hexagonal NiAg2Sn2 in P-6m2 by HSE12 → density of states within about 0.2 eV of the Fermi level 0.252 states/eV per atom
cubic ZrPtPdMg in F-43m by rMS-RPBEl → density of states within about 0.2 eV of the Fermi level 0.587 states/eV per atom, mean Fermi velocity 5.749 10⁵ m/s
tetragonal MgPt2In in I4/mmm by AM05+SOC → density of states within about 0.2 eV of the Fermi level 0.256 states/eV per atom, mean Fermi velocity 9.464 10⁵ m/s
rhombohedral Sc2GeSe in R-3m by r²SCAN → density of states within about 0.2 eV of the Fermi level 0.160 states/eV per atom, mean Fermi velocity 5.574 10⁵ m/s, Drude plasma energy (mean over directions) 2.447 eV, Drude plasma energy (in the basal plane) 2.523 eV, Drude plasma energy (along c) 2.288 eV, resistivity times mean free path, ρλ (mean over directions) 47.34 10⁻¹⁶ Ω m²
trigonal VMo3N4 in P-3m1 by N12 → density of states within about 0.2 eV of the Fermi level 0.426 states/eV per atom
tetragonal ZnFe7N2 in I4/mmm by MS0 → density of states within about 0.2 eV of the Fermi level 0.663 states/eV per atom, spin polarisation near the Fermi level -67.85 %, largest spin moment on one atom 3.010 μB
tetragonal EuAgSeF in P4/nmm, +2% uniaxial strain along [110] by GGA-PBEsol → density of states within about 0.2 eV of the Fermi level 2.600 states/eV per atom, spin polarisation near the Fermi level 98.77 %, largest spin moment on one atom 6.717 μB, energy relative to the unstrained cell 1.760 meV/atom, uniaxial stress, positive in tension 1.431 GPa
Pt4SiP in R-3m, on the lattice of Rh4SiP by HSE → density of states within about 0.2 eV of the Fermi level 0.630 states/eV per atom
ZrVAg in P4/nmm by r²SCAN → density of states within about 0.2 eV of the Fermi level 0.817 states/eV per atom
Ru2RhNi in P2/m by optB86b-vdW (remark: doubtful: the average over energy may be far from the value at the Fermi level itself, and can even change the other way) → density of states within about 0.2 eV of the Fermi level 1.372 states/eV per atom
rhombohedral In2Ga3N3Sb2 in R3m by HSE (remark: doubtful) → density of states within about 0.2 eV of the Fermi level 0.130 states/eV per atom
WMo2Cr in P4/mmm by v2-sregTM → density of states within about 0.2 eV of the Fermi level 0.571 states/eV per atom, mean Fermi velocity 4.472 10⁵ m/s
trigonal HfVSe2Te2 in P-3m1 by rVV10 → density of states within about 0.2 eV of the Fermi level 0.645 states/eV per atom, spin polarisation near the Fermi level 66.60 %, shear modulus (Hill average) 16.61 GPa, Young's modulus (Hill average) 43.45 GPa, elastic constant C11 69.59 GPa, elastic constant C12 35.70 GPa
tetragonal Sc2PN in P4/mmm, at 3 GPa by rVV10 → density of states within about 0.2 eV of the Fermi level 0.076 states/eV per atom
rhombohedral Pb3SiGe4 in R3m by r2SCAN+SOC → density of states within about 0.2 eV of the Fermi level 0.273 states/eV per atom
orthorhombic AgAl in Pmma by HSEsol+SOC → density of states within about 0.2 eV of the Fermi level 0.140 states/eV per atom
half-Heusler LiInGe in F-43m by optB88-vdW → density of states within about 0.2 eV of the Fermi level 0.063 states/eV per atom
hexagonal MoP, +0.5% biaxial strain in the (0001) plane by GGA-PBEsol → density of states within about 0.2 eV of the Fermi level 0.400 states/eV per atom, mean Fermi velocity 6.112 10⁵ m/s, Drude plasma energy (mean over directions) 5.497 eV, Drude plasma energy (in the basal plane) 5.220 eV, Drude plasma energy (along c) 6.011 eV, resistivity times mean free path, ρλ (mean over directions) 11.06 10⁻¹⁶ Ω m²
ZnZr3Ti2 in P4/mmm, on the lattice of MgZr3Ti2 by r2SCAN+SOC → density of states within about 0.2 eV of the Fermi level 1.284 states/eV per atom
Ta2MoSe4Te2 in P3m1, -2.4% uniaxial strain along [11-20] by optB88-vdW → density of states within about 0.2 eV of the Fermi level 0.707 states/eV per atom
SrNiGe2 in R-3m by HISS+SOC → density of states within about 0.2 eV of the Fermi level 0.242 states/eV per atom, mean Fermi velocity 8.623 10⁵ m/s
cubic ZnLaYAl in F-43m by HSE → density of states within about 0.2 eV of the Fermi level 0.515 states/eV per atom, mean Fermi velocity 4.390 10⁵ m/s, shear modulus (Hill average) 39.09 GPa, Young's modulus (Hill average) 95.31 GPa, elastic constant C11 87.77 GPa, elastic constant C12 40.96 GPa
tetragonal ordered Cd0.5Zn0.5Au in P4/mmm by GGA-PBEsol → density of states within about 0.2 eV of the Fermi level 0.238 states/eV per atom, mean Fermi velocity 13.45 10⁵ m/s, Drude plasma energy (mean over directions) 8.933 eV, Drude plasma energy (in the basal plane) 8.924 eV, Drude plasma energy (along c) 8.951 eV, resistivity times mean free path, ρλ (mean over directions) 8.842 10⁻¹⁶ Ω m²
tetragonal ZnSc4Zr in P4/mmm by r²SCAN → density of states within about 0.2 eV of the Fermi level 1.124 states/eV per atom, Drude plasma energy (mean over directions) 2.848 eV, Drude plasma energy (in the basal plane) 3.025 eV, Drude plasma energy (along c) 2.457 eV, resistivity times mean free path, ρλ (mean over directions) 17.18 10⁻¹⁶ Ω m², resistivity times mean free path, ρλ (in the basal plane) 16.41 10⁻¹⁶ Ω m²